Formula & Space group & Functional & Result \\
\hline
VFePd6 & P4/mmm & r2SCAN & interband ε2 (0.5 eV) 53; interband ε2 (0.75 eV) 60; interband ε2 (1 eV) 57; interband ε2 (1.25 eV) 58; interband ε2 (1.5 eV) 60; interband ε2 (2 eV) 29 \\
Cu5SnGe & No. 123 & r2SCAN & field gradient Vzz (Sn) -9.70 ×10²¹ V/m²; field gradient's asymmetry (Sn) 0.00; field gradient Vzz (Ge) 8.80 ×10²¹ V/m²; field gradient's asymmetry (Ge) 0.00; quadrupole coupling size (Ge) 41.7 MHz; highest NQR line (Ge) 6.95 MHz \\
YPtAu2 & No. 63 & r2SCAN & volume 20.0 Å³ per atom \\
Sr2Pd6PTe & No. 59 & r2SCAN & field gradient Vzz (Sr) 0.96 ×10²¹ V/m²; field gradient's asymmetry (Sr) 0.15; quadrupole coupling size (Sr) 7.05 MHz; highest NQR line (Sr) 1.17 MHz; field gradient Vzz (P) -1.99 ×10²¹ V/m²; field gradient's asymmetry (P) 0.45 \\